Relaxed structures from a DFT study of S on As's site next to interstitial H in InGaAs2 (P-4m2); In and Ga in alternate (001) planes (the real alloy is mostly random)

They can include metastable forms, forms that only their symmetry keeps from distorting, and reference structures, such as a clean host or a free molecule. Many lattices were held, and may come from another functional. Learned potentials proposed many of the starting structures, and made any amorphous part.

A supercell with the defect (31 As, 16 Ga, 1 H, 16 In and 1 S atoms), relaxed in r2SCAN:
65
Lattice="8.306 -8.306 0 8.306 8.306 0 0 0 11.8449" pbc="T T T"
In 4.158 0.027 0.001
In 12.512 -0.018 0.023
In 4.201 4.201 0.014
As 8.177 -2.064 1.519
S 12.618 -2.069 1.55
As 8.296 -6.229 1.603
As 4.095 -2.066 1.585
As 4.153 2.117 1.595
As 8.297 2.096 1.6
As 12.464 2.068 1.597
As 8.323 6.24 1.564
Ga 6.161 -2.082 2.939
Ga 10.38 2.098 2.945
Ga 6.264 6.226 2.9
Ga 2.07 2.05 2.951
Ga 6.217 2.073 2.97
Ga 14.525 2.072 2.979
Ga 10.359 6.222 2.963
Ga 9.562 -2.084 3.513
As 6.218 -4.167 4.327
As 10.401 -4.241 4.349
As 2.079 -0.016 4.322
As 6.215 0.004 4.316
As 14.533 -0.027 4.305
As 10.426 0.069 4.32
As 6.224 4.169 4.299
As 10.376 4.153 4.324
H 8.312 -2.077 4.529
In 8.309 -8.295 5.916
In 8.308 -4.164 5.935
In 4.149 -4.15 5.924
In 12.473 -4.13 5.924
In 4.154 0.018 5.926
In 8.322 0.01 5.901
In 12.474 0.003 5.927
In 8.301 4.155 5.922
As 8.295 -6.238 7.55
As 4.166 -2.07 7.517
As 8.313 -2.072 7.532
As 12.452 -2.068 7.529
As 4.153 2.096 7.519
As 8.299 2.075 7.531
As 12.455 2.077 7.523
As 8.316 6.235 7.51
Ga 2.089 -2.087 8.873
Ga 6.244 -2.085 8.887
Ga 10.369 -2.086 8.898
Ga 2.085 2.076 8.895
Ga 6.225 2.07 8.88
Ga 10.385 2.053 8.893
Ga 14.523 2.058 8.892
Ga 6.238 6.218 8.867
As 6.233 -4.169 10.241
As 2.094 -0.007 10.238
As 6.228 -0.001 10.241
As 14.551 -0.025 10.244
As 10.396 4.138 10.236
As 6.247 4.152 10.236
As 10.405 -4.143 10.281
As 10.411 -0.03 10.284
In 8.327 -8.283 11.83
In 4.161 -4.152 11.838
In 8.304 -4.166 11.842
In 8.302 0.041 11.833
In 8.323 4.158 11.83

A supercell with the defect (31 As, 16 Ga, 1 H, 16 In and 1 S atoms), relaxed in HSE06:
65
Lattice="8.306 -8.306 0 8.306 8.306 0 0 0 11.8449" pbc="T T T"
In 4.157 0.025 0.004
In 12.511 -0.019 0.022
In 4.201 4.198 0.013
As 8.178 -2.064 1.513
S 12.625 -2.07 1.538
As 8.296 -6.229 1.599
As 4.102 -2.068 1.584
As 4.152 2.117 1.593
As 8.297 2.095 1.595
As 12.462 2.066 1.593
As 8.324 6.239 1.561
Ga 6.17 -2.084 2.945
Ga 10.378 2.095 2.947
Ga 6.262 6.226 2.898
Ga 2.069 2.053 2.952
Ga 6.218 2.074 2.969
Ga 14.525 2.073 2.977
Ga 10.363 6.221 2.962
Ga 9.559 -2.084 3.514
As 6.221 -4.167 4.334
As 2.079 -0.014 4.325
As 6.217 0.005 4.321
As 14.533 -0.025 4.307
As 10.423 0.068 4.33
As 6.224 4.169 4.302
As 10.376 4.152 4.328
As 10.4 -4.239 4.358
H 8.294 -2.079 4.521
In 8.309 -8.296 5.914
In 8.309 -4.169 5.939
In 12.475 -4.131 5.925
In 4.154 0.018 5.924
In 8.321 0.013 5.905
In 12.476 0.002 5.928
In 8.3 4.154 5.922
In 12.455 4.155 5.923
As 8.296 -6.241 7.547
As 4.164 -2.069 7.511
As 8.312 -2.072 7.527
As 12.453 -2.068 7.527
As 4.154 2.095 7.515
As 8.299 2.078 7.529
As 12.456 2.076 7.52
As 8.314 6.236 7.505
Ga 2.088 -2.085 8.873
Ga 6.242 -2.084 8.885
Ga 10.37 -2.085 8.897
Ga 2.086 2.076 8.895
Ga 6.225 2.07 8.881
Ga 10.386 2.054 8.892
Ga 14.524 2.06 8.892
Ga 6.239 6.22 8.868
As 6.232 -4.167 10.244
As 2.094 -0.006 10.243
As 6.226 0 10.245
As 14.552 -0.023 10.249
As 10.396 4.14 10.239
As 6.247 4.152 10.24
As 10.405 -4.142 10.285
As 10.41 -0.028 10.287
In 4.161 -4.153 11.838
In 8.303 -4.167 11.841
In 0.022 0.021 11.831
In 8.301 0.04 11.832
In 8.323 4.156 11.829

A supercell with the defect (31 As, 16 Ga, 1 H, 16 In and 1 S atoms), relaxed in PBEsol:
65
Lattice="8.306 -8.306 0 8.306 8.306 0 0 0 11.8449" pbc="T T T"
In 12.509 -4.093 0.018
In 4.157 0.028 0.005
In 12.514 -0.022 0.031
As 8.176 -2.057 1.509
As 8.294 -6.226 1.604
As 4.098 -2.065 1.589
S 12.596 -2.066 1.565
As 4.152 2.123 1.595
As 8.296 2.097 1.6
As 12.465 2.074 1.597
As 8.32 6.243 1.561
Ga 6.17 -2.088 2.941
Ga 10.38 2.095 2.944
Ga 6.254 6.225 2.891
Ga 2.069 2.05 2.951
Ga 6.216 2.069 2.969
Ga 14.525 2.071 2.981
Ga 10.357 6.217 2.963
Ga 9.552 -2.09 3.513
As 6.226 -4.166 4.332
As 2.082 -0.017 4.321
As 6.221 -0.002 4.316
As 14.535 -0.028 4.306
As 10.438 0.06 4.313
As 10.375 4.149 4.327
As 6.226 4.168 4.297
As 10.402 -4.241 4.355
H 8.277 -2.078 4.528
In 8.313 -8.294 5.913
In 8.313 -4.171 5.941
In 4.151 -4.146 5.922
In 12.48 -4.128 5.925
In 4.157 0.021 5.923
In 8.333 0.012 5.891
In 12.479 0.007 5.933
In 8.299 4.155 5.923
As 4.164 -2.066 7.515
As 8.314 -2.07 7.523
As 12.451 -2.067 7.531
As 4.154 2.098 7.517
As 8.299 2.072 7.529
As 12.454 2.083 7.523
As 8.315 6.238 7.508
As 8.294 -6.242 7.556
Ga 6.245 -2.086 8.881
Ga 10.367 -2.09 8.896
Ga 2.087 2.073 8.897
Ga 6.224 2.068 8.88
Ga 10.384 2.051 8.893
Ga 14.52 2.055 8.896
Ga 6.238 6.216 8.867
Ga 10.393 6.216 8.873
As 6.235 -4.168 10.238
As 2.097 -0.011 10.239
As 6.224 -0.003 10.24
As 14.551 -0.028 10.249
As 10.396 4.137 10.236
As 6.248 4.151 10.237
As 10.406 -4.144 10.283
As 10.416 -0.032 10.284
In 8.331 -8.279 11.829
In 8.304 -4.165 11.84
In 4.164 -4.149 11.835
In 8.303 0.049 11.822
In 8.324 4.158 11.83

A supercell with the defect (31 As, 16 Ga, 1 H, 16 In and 1 S atoms), relaxed in RPBE:
65
Lattice="8.306 -8.306 0 8.306 8.306 0 0 0 11.8449" pbc="T T T"
In 12.5 -4.078 0.032
In 4.159 0.029 0.009
In 12.501 -0.029 0.047
As 8.187 -2.058 1.496
As 8.291 -6.228 1.605
As 4.091 -2.065 1.592
S 12.536 -2.064 1.607
As 4.152 2.125 1.594
As 8.293 2.097 1.602
As 12.467 2.079 1.594
As 8.306 6.243 1.562
Ga 6.176 -2.089 2.933
Ga 2.068 2.042 2.946
Ga 10.381 2.099 2.937
Ga 6.235 6.226 2.896
Ga 6.212 2.066 2.972
Ga 14.523 2.072 2.984
Ga 10.346 6.214 2.966
Ga 9.573 -2.095 3.497
As 6.235 -4.165 4.331
As 10.42 -4.247 4.345
As 2.085 -0.02 4.321
As 6.23 -0.004 4.315
As 14.537 -0.029 4.307
As 10.461 0.057 4.296
As 10.376 4.146 4.329
As 6.232 4.167 4.296
H 8.301 -2.078 4.518
In 8.315 -8.29 5.915
In 8.33 -4.174 5.939
In 4.157 -4.141 5.917
In 4.165 0.021 5.921
In 8.354 0.02 5.882
In 12.487 0.008 5.937
In 4.184 4.184 5.926
In 8.301 4.156 5.928
As 4.164 -2.065 7.515
As 8.315 -2.065 7.517
As 12.45 -2.065 7.535
As 4.151 2.098 7.515
As 8.293 2.072 7.532
As 12.451 2.088 7.522
As 8.313 6.241 7.511
As 8.29 -6.242 7.562
Ga 6.247 -2.087 8.876
Ga 10.362 -2.091 8.895
Ga 14.511 2.05 8.901
Ga 2.086 2.071 8.896
Ga 6.215 2.065 8.884
Ga 10.381 2.051 8.891
Ga 6.236 6.215 8.871
Ga 10.392 6.216 8.873
As 6.236 -4.168 10.235
As 2.097 -0.012 10.239
As 6.224 -0.008 10.24
As 10.395 4.136 10.235
As 6.24 4.15 10.243
As 10.411 -4.147 10.279
As 10.42 -0.031 10.279
As 14.541 -0.034 10.257
In 8.329 -8.278 11.829
In 8.308 -4.171 11.835
In 4.165 -4.143 11.832
In 8.308 0.057 11.818
In 8.323 4.158 11.83
